r2SCAN meta-GGA run on Ta₃Mo₅ in #107 finished: lattice parameter a = 4.521 Å, c lattice constant = 12.84 Å
DFT (PBEsol) run on BaNi2P3 in P21/c finished: mean nearest-neighbour (NN) distance of nickel for a coordination number of 4 = 2.198 Å
HLE17 run on Sr₂SnI₆ in #12, 2D sheet, N = 2 layers finished: direction-averaged hole mass mh (harmonic mean) = 1.750 m_e
MS0 run on ordered Ta₀.₁₂₅Nb₀.₈₇₅ in #139 finished: DOS near EF (about ±0.4 eV) = 1.405 states/eV per atom